| Compound | Space group | measured | Functional | Result |
|---|---|---|---|---|
| Zn2VO4 | C2/m | - | PET-OMat-S (machine-learned potential) | Hill shear modulus 50.22 GPa; Hill Young's modulus EH 134.5 GPa; VRH Poisson's ratio 0.340; polycrystalline longitudinal sound velocity 6.501 km/s; shear sound speed (polycrystalline) 3.204 km/s; ΘD (elastic) 468.9 K |
| Fe2PtNi | I-4m2 | - | PET-OMat-S (machine-learned potential) | Hill shear modulus 65.57 GPa; Hill Young's modulus EH 175.1 GPa; elastic stiffness coefficient c11 231.0 GPa; elastic stiffness coefficient c12 169.8 GPa; elastic stiffness coefficient c13 144.3 GPa; elastic stiffness coefficient c33 222.2 GPa |
| Sc3Au2Cu | P4/mmm | - | SevenNet-0 (machine-learned potential) | Hill shear modulus 14.85 GPa; Hill Young's modulus EH 42.38 GPa; elastic stiffness coefficient c11 110.7 GPa; elastic stiffness coefficient c12 94.86 GPa; elastic stiffness coefficient c13 89.99 GPa; elastic stiffness coefficient c33 104.8 GPa |
| Fe6Co2N | I4/mmm | - | MACE-MPA-0 (machine-learned potential) | Hill shear modulus 96.85 GPa; Hill Young's modulus EH 255.4 GPa; elastic stiffness coefficient c11 297.6 GPa; elastic stiffness coefficient c12 179.0 GPa; elastic stiffness coefficient c13 208.7 GPa; elastic stiffness coefficient c33 344.8 GPa |
| CaRhGa3 | I4mm | - | PET-OMat-S (machine-learned potential) | Hill shear modulus 18.10 GPa; Hill Young's modulus EH 49.80 GPa; elastic stiffness coefficient c11 83.80 GPa; elastic stiffness coefficient c12 45.66 GPa; elastic stiffness coefficient c13 62.75 GPa; elastic stiffness coefficient c33 107.6 GPa |
| Fe3RhPd2 | Cmmm | - | MACE-MPA-0 (machine-learned potential) | Hill shear modulus 68.67 GPa; Hill Young's modulus EH 181.4 GPa; VRH Poisson's ratio 0.321; polycrystalline longitudinal sound velocity 5.199 km/s; shear sound speed (polycrystalline) 2.671 km/s; ΘD (elastic) 370.4 K |
| Hg2ZnTe3 | I-4m2 | - | GGA-PBEsol | Hill shear modulus 16.49 GPa; Hill Young's modulus EH 44.03 GPa; elastic stiffness coefficient c11 70.27 GPa; elastic stiffness coefficient c12 24.98 GPa; elastic stiffness coefficient c13 37.89 GPa; elastic stiffness coefficient c33 58.00 GPa |
| Zr2Ru3NiSi2Ge | Amm2 | - | PET-OMat-S (machine-learned potential) | Hill shear modulus 76.71 GPa; Hill Young's modulus EH 202.2 GPa; highest phonon frequency at q = 0 for the cell used in the calculation 410.4 cm^-1; VRH Poisson's ratio 0.318; polycrystalline longitudinal sound velocity 5.950 km/s; shear sound speed (polycrystalline) 3.075 km/s |
| ZnCdSn2Sb4 | I-4 | - | GAM | Hill shear modulus 18.88 GPa; Hill Young's modulus EH 47.18 GPa; highest phonon frequency at q = 0 for the cell used in the calculation 162.7 cm^-1; E_mix (ref. ZnSnSb2 and CdSnSb2, both I-42d) 4.098 meV per atom; VRH Poisson's ratio 0.250; polycrystalline longitudinal sound velocity 3.318 km/s |
| Pd2Pt6Si | Immm | - | PET-MAD-S 1.6 (machine-learned potential) | Hill shear modulus 30.36 GPa; Hill Young's modulus EH 86.92 GPa; highest phonon frequency at q = 0 for the cell used in the calculation 194.6 cm^-1; VRH Poisson's ratio 0.431; polycrystalline longitudinal sound velocity 3.798 km/s; shear sound speed (polycrystalline) 1.318 km/s |
| MnCoFe3Ni3 | I4mm | - | MACE-MPA-0 (machine-learned potential) | Hill shear modulus 69.63 GPa; Hill Young's modulus EH 180.8 GPa; highest phonon frequency at q = 0 for the cell used in the calculation 256.3 cm^-1; E_mix (ref. Mn2Fe3Ni3 and Co2Fe3Ni3, both P4mm) 17.29 meV per atom; VRH Poisson's ratio 0.298; polycrystalline longitudinal sound velocity 5.415 km/s |
| Ca2MgRh3 | P63/mmc | - | MACE-MPA-0 (machine-learned potential) | Hill shear modulus 30.49 GPa; Hill Young's modulus EH 81.58 GPa; elastic stiffness coefficient c11 139.8 GPa; elastic stiffness coefficient c12 68.54 GPa; elastic stiffness coefficient c13 52.13 GPa; elastic stiffness coefficient c33 131.9 GPa |
| BaIr4In6 | I-42m | - | PET-MAD-S 1.6 (machine-learned potential) | Hill shear modulus 44.54 GPa; Hill Young's modulus EH 116.8 GPa; elastic stiffness coefficient c11 162.8 GPa; elastic stiffness coefficient c12 62.71 GPa; elastic stiffness coefficient c13 79.67 GPa; elastic stiffness coefficient c33 161.7 GPa |
| BN | P-6m2 | BN (cubic (c-BN), F-43m): shear modulus 405 GPa; BN (h-BN, P63/mmc): Young's modulus 84 GPa (ceramic, 298 K) | r2SCAN+rVV10 | Hill shear modulus 102.8 GPa; Hill Young's modulus EH 250.8 GPa; elastic stiffness coefficient c11 936.3 GPa; elastic stiffness coefficient c12 206.9 GPa; elastic stiffness coefficient c13 -1.02 GPa; elastic stiffness coefficient c33 42.49 GPa |
| MoRuNi | P21/m | - | PET-OMat-S (machine-learned potential) | Hill shear modulus 98.70 GPa; Hill Young's modulus EH 261.5 GPa; VRH Poisson's ratio 0.325; polycrystalline longitudinal sound velocity 6.003 km/s; shear sound speed (polycrystalline) 3.058 km/s; ΘD (elastic) 429.4 K |
| Na10AsPO8Te2 | P-4m2 | - | GGA-PBEsol | Hill shear modulus 15.37 GPa; Hill Young's modulus EH 39.87 GPa; highest phonon frequency at q = 0 for the cell used in the calculation 994.8 cm^-1; E_mix (ref. Na5PO4Te and Na5AsO4Te, both P4/nmm) 0.685 meV per atom; VRH Poisson's ratio 0.297; polycrystalline longitudinal sound velocity 4.371 km/s |
| Fe2Co5Ni3 | P3m1 | - | MACE-MPA-0 (machine-learned potential) | Hill shear modulus 59.83 GPa; Hill Young's modulus EH 160.5 GPa; elastic stiffness coefficient c11 263.2 GPa; elastic stiffness coefficient c12 152.4 GPa; elastic stiffness coefficient c13 92.81 GPa; elastic stiffness coefficient c33 318.5 GPa |
| KLiCd3O4 | Cm | - | GGA-PBEsol | Hill shear modulus 26.18 GPa; Hill Young's modulus EH 70.11 GPa; VRH Poisson's ratio 0.339 |
| Y4SeS7 | P1 | - | HSE | Hill shear modulus 31.31 GPa; Hill Young's modulus EH 82.26 GPa; E_mix (ref. YS2 and YSe2, both C2/m) 12.20 meV per atom; VRH Poisson's ratio 0.314; polycrystalline longitudinal sound velocity 5.425 km/s; shear sound speed (polycrystalline) 2.827 km/s |
| ZnAl2O4 | Cmcm | ZnAl2O4 (gahnite, Fd-3m): shear modulus 95.1 GPa (Voigt-Reuss-Hill average, Brillouin scattering); ZnAl2O4 (spinel, Fd-3m): Young's modulus 242 GPa (ceramic, fully dense) | SevenNet-0+D3(BJ) (machine-learned potential) | Hill shear modulus 67.54 GPa; Hill Young's modulus EH 182.9 GPa; highest phonon frequency at q = 0 for the cell used in the calculation 718.5 cm^-1; VRH Poisson's ratio 0.354; polycrystalline longitudinal sound velocity 7.778 km/s; shear sound speed (polycrystalline) 3.697 km/s |
| Mg8SiSn3 | Pm-3m | - | LDA | Hill shear modulus 29.71 GPa; Hill Young's modulus EH 74.10 GPa; elastic stiffness coefficient c11 83.18 GPa; elastic stiffness coefficient c12 31.59 GPa; elastic stiffness coefficient c44 32.66 GPa; VRH Poisson's ratio 0.247 |
| CaLa2HfO6 | P21/c | - | GGA-PBEsol | Hill shear modulus 65.10 GPa; Hill Young's modulus EH 169.2 GPa; VRH Poisson's ratio 0.300; polycrystalline longitudinal sound velocity 5.735 km/s; shear sound speed (polycrystalline) 3.067 km/s |
| Hf3Ti4C2N5 | R3m | - | PET-OMat-S (machine-learned potential) | Hill shear modulus 161.1 GPa; Hill Young's modulus EH 397.3 GPa; elastic stiffness coefficient c11 459.2 GPa; elastic stiffness coefficient c12 136.2 GPa; elastic stiffness coefficient c13 150.8 GPa; elastic stiffness coefficient c33 440.3 GPa |
| Nb2Co3Ir3 | Fmmm | - | PET-OMat-S (machine-learned potential) | Hill shear modulus 155.6 GPa; Hill Young's modulus EH 389.3 GPa; highest phonon frequency at q = 0 for the cell used in the calculation 228.6 cm^-1; E_mix (ref. NbIr3 and NbCo3, both Pm-3m) 5.547 meV per atom; VRH Poisson's ratio 0.251; polycrystalline longitudinal sound velocity 5.757 km/s |
| YSbS3 | P21/m | - | PET-OMAD-S (machine-learned potential) | Hill shear modulus 30.96 GPa; Hill Young's modulus EH 79.66 GPa; VRH Poisson's ratio 0.286; polycrystalline longitudinal sound velocity 4.754 km/s; shear sound speed (polycrystalline) 2.602 km/s; ΘD (elastic) 306.9 K |
| Pb2CdS2Se | I4/mmm | - | LDA | Hill shear modulus 30.11 GPa; Hill Young's modulus EH 78.38 GPa; elastic stiffness coefficient c11 105.8 GPa; elastic stiffness coefficient c12 60.73 GPa; elastic stiffness coefficient c13 27.80 GPa |
| Y3AuZn2 | P4/mmm | - | PET-OMat-S (machine-learned potential) | Hill shear modulus 32.67 GPa; Hill Young's modulus EH 83.67 GPa; elastic stiffness coefficient c11 97.13 GPa; elastic stiffness coefficient c12 49.28 GPa; elastic stiffness coefficient c13 45.54 GPa; elastic stiffness coefficient c33 96.69 GPa |
| Co3PdNi | Cmcm | - | SevenNet-0 (machine-learned potential) | Hill shear modulus 49.05 GPa; Hill Young's modulus EH 134.9 GPa; VRH Poisson's ratio 0.376; polycrystalline longitudinal sound velocity 5.083 km/s; shear sound speed (polycrystalline) 2.268 km/s; ΘD (elastic) 333.6 K |
| Cd2HgS2Se | Cmc21 | - | Stillinger-Weber (force field) | Hill shear modulus 32.17 GPa; Hill Young's modulus EH 81.71 GPa; VRH Poisson's ratio 0.270; polycrystalline longitudinal sound velocity 4.097 km/s; shear sound speed (polycrystalline) 2.300 km/s; ΘD (elastic) 257.6 K |
| IrPtPd4Ge8 | P-1 | - | PET-OMat-S (machine-learned potential) | Hill shear modulus 46.51 GPa; Hill Young's modulus EH 122.8 GPa; highest phonon frequency at q = 0 for the cell used in the calculation 236.5 cm^-1; E_mix (ref. PtPd2Ge4 and IrPd2Ge4, both C2/m) -0.194 meV per atom; VRH Poisson's ratio 0.320; polycrystalline longitudinal sound velocity 4.299 km/s |
| FrNa2AsS4 | I-42m | - | PET-MAD-S 1.6 (machine-learned potential) | Hill shear modulus 5.70 GPa; Hill Young's modulus EH 15.82 GPa; elastic stiffness coefficient c11 40.99 GPa; elastic stiffness coefficient c12 23.61 GPa; elastic stiffness coefficient c13 15.26 GPa; elastic stiffness coefficient c33 29.31 GPa |
| Ni2AuZn | I-4m2 | - | SevenNet-l3i5 (machine-learned potential) | Hill shear modulus 34.16 GPa; Hill Young's modulus EH 94.77 GPa; elastic stiffness coefficient c11 159.2 GPa; elastic stiffness coefficient c12 131.6 GPa; elastic stiffness coefficient c13 126.0 GPa; elastic stiffness coefficient c33 177.4 GPa |